Calculated properties

At the PBE0-D3(BJ)//ωB97X-D3(BJ) level, the gas-phase ion-pair dissociation e⁻ + TiCl4(AsH3) → TiCl3(AsH3)⁺ + Cl⁻ + e⁻ (remark: not checked against measurements) shows a thermochemical reaction threshold ΔE(0 K) of 7.28 eV. At the ωB97M-V//ωB97X-D3(BJ) level, the ionizing electron–Ru(C4H6)(CO)2 collision in the gas phase that yields the Ru(C4H6)(CO) cation, a neutral CO fragment and 2 free electrons (ligand: butadiene) (remark: not checked against measurements; far from the other functionals) shows a thermochemical reaction threshold ΔE(0 K) of 8.65 eV. At the ωB97M-V//ωB97X-D3(BJ) level, the dissociative (e,2e) reaction of gas-phase CH2FCH2F leading to atomic F and rearranged CH2FCH2⁺ (parent molecule: 1,2-difluoroethane) shows a thermochemical reaction threshold ΔE(0 K) of 12.39 eV. According to B2GP-PLYP-D3(BJ)//ωB97X-D3(BJ), the Cl-loss channel forming PtO⁻ in DEA to gaseous PtOCl (remark: not checked against measurements; a ground state's spin is unsure) has a thermochemical reaction threshold ΔE(0 K) of 1.01 eV.